Simulation summary

With DFT (LDA), we obtain for tantalum phosphide in Cmcm (-2% biaxial strain in the (001) plane) a D(E) averaged from about 0.2 eV below to about 0.2 eV above E_F of 0.398 states/eV per atom, an average v_F of 4.632 10⁵ m/s, a strain energy of 19.47 meV/atom and an average in-plane stress (tensile positive) of -11.29 GPa.
With BEEF-vdW, we obtain for IrNiSi in P4/nmm a D(E) averaged from about 0.2 eV below to about 0.2 eV above E_F of 0.822 states/eV per atom.
Calculations on CaY2TiP4 in P2/m with DFT-PBEsol yield a D(E) averaged from about 0.2 eV below to about 0.2 eV above E_F of 0.190 states/eV per atom.
With DFT-PBEsol, we obtain for ω-molybdenum a D(E) averaged from about 0.2 eV below to about 0.2 eV above E_F of 1.312 states/eV per atom and an average v_F of 4.196 10⁵ m/s.